Calculated properties

With HSE, we obtain for Pca2₁ HfO₂ with Lu on 3.12% and Nb on 3.12% of the cation sites (zero stress, one Hf₃₀LuNbO₆₄ special quasirandom structure (SQS)) (remark: not checked against measurements) a Hill average of the bulk modulus, KH of 215 GPa and a G_VRH of 116 GPa. With ωB97M-V/SMD//B3LYP-D4, we obtain for the wet-etch step in which HF in water breaks the Ti-O bond of the TiO₂ cluster model TiF₃-OTi(OH)₃ (extra explicit waters: 3, etchant: 1 M, path: new group binds to the metal first) (remark: this method missed its lab check; rough, as its top isn't a saddle; the metal has fewer neighbors than in many solids, so may react far more easily than its film; the metal may hold too few waters; ωB97M-V's barriers on metals are below measured ones; forms with a further bridge, which can be much lower, were left out) a gas-phase electronic contribution to the activation free energy at 25 °C of 74.9 kJ/mol, a continuum solvation contribution to ΔG‡ at 25 °C of -26.0 kJ/mol, a ZPE contribution to ΔG‡ at 25 °C of -0.7 kJ/mol, a ΔH_therm contribution to ΔG‡(25 °C) of -0.7 kJ/mol and an entropy term (-TΔS) of the free energy barrier at 25 °C of 0.2 kJ/mol. With harmonic transition-state theory on RPBE//rev-vdW-DF2, we obtain for the reaction Al(CH3)2(Cp)* → Al(CH3)(Cp)* + CH3* on Al/Co-terminated CoAl(110) (remark: no saddle, as the path falls straight to the products; the reactant is unbound in this method, so this means little) a log10 of the forward rate constant in s⁻¹ at 200 °C of 13.0, a log10 of the forward rate constant in s⁻¹ at 300 °C of 13.1 and a log10 of the forward rate constant in s⁻¹ at 400 °C of 13.1. Calculations on the La_Hf defect at the head-to-tail 90° (011) domain wall in Pca21 HfO₂ (twin operation: (a,c,b) (b↔c), charge: -1, defect coordinates (nonpolar parent cell): (0.5, 0.5, 0), wall area/defect: 74 Å²) with r²SCAN on r²SCAN+rVV10 geometries (remark: not checked against measurements; the two domains differ here, though by symmetry they shouldn't; the periodic cell distorts the wall's potential step; the wall slides freely from some places; uncorrected for its images' field, which can attract the wall) yield a domain-wall binding energy of the defect (positive = bound) of 0.391 eV. Calculations on Se on N's site in β-Si3N4 [P63/m] (in its lowest form at each charge) with r²SCAN (remark: a doubtful state; its two charges lie on unlike sites or axes; not checked against measurements) yield an E(1+/1-) - E_VBM of 3.20 eV, a rate of change with pressure of ET − EV for the (+1/-1) level of 5 meV/GPa and a rate of change with pressure of EC − ET for the (+1/-1) level of 9 meV/GPa. With scalar-relativistic LDA, we obtain for an isolated pair of neutral Br and Bi atoms (lowest electronic state found, head-on collision, by centre-of-mass energy) (remark: not checked against measurements; lacks spin-orbit coupling, which matters here) a distance of closest approach at 1 eV of 1.970 Å, a distance of closest approach at 3 eV of 1.896 Å, a distance of closest approach at 10 eV of 1.734 Å, a distance of closest approach at 30 eV of 1.512 Å and a distance of closest approach at 100 eV of 1.223 Å. Calculations on the gas-phase dissociative ionization e⁻ + Hf(NHMe)(OMe)3 → Hf(NHMe)(OMe)2 + OCH3⁺ (rearranged) + 2 e⁻ with PBE0-D3(BJ)//ωB97X-D3(BJ) (remark: not checked against measurements) yield a thermochemical threshold at 0 K of 12.25 eV. Calculations on an In atom (bonded to 6 O; 3.14 Å from the defect) at an O vacancy (charge 0; the missing O was bonded to 4 In; nearest metals In at 2.2 Å, In at 2.2 Å, In at 2.4 Å, In at 2.4 Å and In at 3.1 Å) in amorphous indium gallium zinc oxide with an atomic ratio of In:Ga:Zn = 4:2:3 with LAK on r²SCAN geometries (remark: such values missed their lab check, which had only other elements; a learned potential made the glass) yield a ¹¹⁵In quadrupolar coupling constant C_Q of 169 MHz. With a mean-field microkinetic model on optB88-vdW//rev-vdW-DF2 (worse than guessing on published processes), we obtain for ABC-type thermal Ru ALD on Ru(0001) (A = Ru(C₆H₆)(chd), B = O₂, C = NH₃) (doses: 10 Pa for 2 s then 100 Pa for 10 s then 100 Pa for 10 s, with 5 s purges, chd: 1,3-cyclohexadiene) (remark: this model missed its lab check; depends on steps whose barriers are unknown; the model has no sink for the precursor's carbon, so any that stays limits growth; no sign that the precursor is stable) a top of the ALD temperature window over a 50 to 400 °C sweep of 400 °C. Calculations on gaseous In(SiClF2)Cl2 with ωB97X-D3(BJ) yield a permanent dipole moment of 1.65 D. With scalar-relativistic MP2, we obtain for the C + Y system (two neutral atoms in free space) (lowest-lying state found, central collision (b = 0), energy in the centre-of-mass frame) (remark: not checked against measurements) a distance of closest approach at 1000 eV of 0.3953 Å and a distance of closest approach at 3000 eV of 0.2486 Å. Calculations on one NO molecule in a-SiCN:H with 21 at.% H (modeled as Si₄₆N₃₂C₂₆H₂₈) (at the bottleneck of one cell, ring of 9 Si, 4 C and 5 N atoms, centered 1.43 Å from the nearest atom of the unperturbed glass, shortest contact N–H 1.84 Å) with rev-vdW-DF2 on r²SCAN+rVV10 geometries (remark: not checked against measurements; the glass is a bond-switching model; the search can miss sites where the gas takes an electron or reacts; for the intact gas, which may also react with the glass) yield a permeation barrier (highest point on the lowest-barrier path through the glass, relative to the free gas) of 1.98 eV and an overall diffusion barrier along the optimal minimum-energy path (MEP) through the glass, referenced to the lowest-energy site of 2.06 eV. With transition-state theory on optB88-vdW//r²SCAN+rVV10, we obtain for the reaction Ru(chd)(CO)3 → Ru(chd)(CO)2* + CO (Ru(chd)(CO)3 = tricarbonyl(1,3-cyclohexadiene)ruthenium) at a full inhibitor layer of (dimethylamino)trimethylsilane (bound by SiMe3(NMe2) + H* → SiC3H9* + C2H7N; 2.8 per nm²), less one molecule per cell, on a-SiO₂ (4.1 OH/nm²) (surface cell area 1.45 nm², p = 10 Pa) (remark: not checked against measurements; a product has no bond to the surface, and might desorb; one patch of a glass that a learned potential made; the slab has a lower form; with estimated vibrations) a log10 of the site-normalized net reaction rate in s⁻¹ at 150 °C, with competing channels neglected of -10.1, a log10 of the site-normalized net reaction rate in s⁻¹ at 250 °C, with competing channels neglected of -8.2 and a log10 of the site-normalized net reaction rate in s⁻¹ at 350 °C, with competing channels neglected of -7.0. With rev-vdW-DF2 with HSE06 band edges, we obtain for In on Cd's site in wurtzite CdS [P63mc] (with the pure elements as reservoirs) (remark: not checked against measurements) a defect formation energy at mid-gap of -0.25 eV and a q minimizing the formation energy E_f(q) at EF = Eg/2 above the VBM of 1 e. With ωB97X-D3(BJ), we obtain for the precomplex for the vapor-phase addition of NH₃ to cyclic OSiH₂OSiH₂ forming NH₂SiH₂OSiH₂OH (singlet; second reactant: a molecular model of a siloxane ring of two Si; surface modeled: silica) a S_rel (298 K, 1 bar, separated reactants as zero) of -129.5 J/(mol K) and a Σq_Hirshfeld (atoms of reactant 1) of 0.29 e. Calculations on an N atom (bonded to O and N, and to Si of the surface) of intact adsorbed N2O on p(2×2) asymmetric-dimer reconstruction of clean Si(100) (θ = 0.85 nm⁻²) with HSE06 ΔSCF on r²SCAN+rVV10 geometries (remark: not checked against measurements; at best metastable, as a reacted form is lower; less sure, as electrons probably drifted into a level that the hole pulls down) yield a core-level N 1s binding-energy shift (relative to N bonded to N and O in gaseous N2O) of -5.84 eV. Calculations on gaseous MnCl(CO)⁻ (quartet, anion of: carbonylchloromanganese) with ωB97X-D3(BJ) (remark: the ion may have a lower form) yield a Hirshfeld atomic charge of Mn of 0.03 e, a Hirshfeld atomic charge of Cl of -0.45 e, a net Hirshfeld charge on coordinated CO of -0.58 e, a net Hirshfeld spin population at the Mn site of 3.68, a net Hirshfeld spin population at the Cl site of 0.07 and a Hirshfeld fragment spin population ρ_spin of the carbonyl ligand of -0.75. With GGA-PBEsol, we obtain for V_Sc-V_Si divacancy in orthorhombic scandium monosilicide [Cmcm] (remark: the same calculation in r2SCAN missed its lab check on diffusion in compounds; a lower path may exist) a migration barrier along the a axis of 1.79 eV, a Qa (E_f + Em), stoichiometric crystal at 300 °C of 5.51 eV, a migration barrier along b of 2.05 eV and an activation energy for diffusion along b (formation + migration), stoichiometric crystal at 300 °C of 5.77 eV. Calculations on an O atom (of a hydroxyl; neighbours In at 2.16 Å (which has 6 O), In at 2.16 Å (6 O), Zn at 2.39 Å (5 O); H at 0.985 Å; 0.98 Å from the defect) at interstitial H (charge +1; as a hydroxyl; nearest metals Zn at 2.2 Å, In at 2.5 Å, In at 2.6 Å, In at 2.7 Å and In at 2.9 Å) in amorphous indium gallium zinc oxide with an atomic ratio of In:Ga:Zn = 10:1:1 with LAK with a full core hole on r²SCAN geometries (remark: such values missed their lab check; a learned potential made the glass) yield an O K-edge onset energy relative to that of the same atom in the defect-free cell of 2.49 eV and an O K-edge XAS spectral centroid relative to that of the same atom in the absence of the defect of 1.10 eV. Calculations on the reaction AlF* → Al* + F* on the Al/Rh-terminated RhAl(110) surface with r²SCAN+rVV10//rev-vdW-DF2 (remark: this method puts whole depositions too far uphill) yield a ΔEr (each adsorbed species calculated separately) of 1.53 eV. Calculations on Hf₀.₅Zr₀.₅O₂:Gd (Pca2₁, 12.5% cation-site substitution, 3.12% of O sites vacant for charge balance) ((111) layer biaxially strained by -2%, one Hf₁₄Zr₁₄Gd₄O₆₂ quasirandom cell, no configurational averaging) with HSE06 on r²SCAN+rVV10 geometries (remark: not checked against measurements; 4f levels left out) yield a theoretical electronic band gap (counting any defect levels) of 5.31 eV. With HSE, we obtain for a vacancy of O next to interstitial H in beta-Ga2O3 [C2/m] (on the O site with 3 Ga neighbours at a mean 1.91 Å, net spin 0 μB at charge +3 and 1 μB at charge +2, in a metastable form at charge +3) (remark: it has rearranged away from the named sites; one charge is never the lowest (negative U); the pair isn't bound at some charges) an E(3+/2+) - E_VBM of 2.29 eV and an E_CBM - E(3+/2+) of 1.92 eV. Calculations on a Zn atom (bonded to 4 O at 1.95 to 2.02 Å) in amorphous gallium-zinc oxide (1:2 Ga:Zn) (quenched, defect-free, sample ID 2) with r²SCAN (remark: such values missed their lab check; a learned potential made the glass) yield a C_Q (e²qQ/h) of ⁶⁷Zn of 7.0 MHz and an EFG asymmetry parameter η of 0.67. With HISS, we obtain for substitutional N on the O site in amorphous Ga-Zn-O (Ga:Zn = 1:1) (at an O site with original bond lengths of 1.84 and 1.86 Å (Ga–O) and 1.94 Å (Zn–O)) (remark: a learned potential made the glass; not checked against measurements, and a related check on crystals missed; a single hole may be bound too weakly; one site in one model) an effective electron–electron correlation energy U of 0.99 eV.